Within PBE+U, trigonal BaCrO₃ (P-3m1) is found to have a volume of 13.1 Å³/atom.
Within PBE, hexagonal CdHgTe₂ (P-6m2) (at 2 GPa) is found to have a volume of 33.5 Å³/atom.
orthorhombic Ge₃Si₅ (Amm2) (-1% biaxial strain in the (100) plane) was studied in PBE, where its volume equals 21.3 Å³/atom.
Zn4Ta2O9 (P-3c1) (+1% biaxial strain in the (10-10) plane) was studied in SevenNet-l3i5+D3(BJ) (machine-learned potential), where its volume equals 11.3 Å³/atom.